At the GGA-PBE level, Ti5Cr2Pd21 (P-3m1) shows a volume of 15.1 A^3/atom.
At the HSE level, orthorhombic CaTiO3 (Pnma) shows a calculated band-gap energy of 3.89 eV. Experimentally, it has a band gap of 3.6 eV (orthorhombic).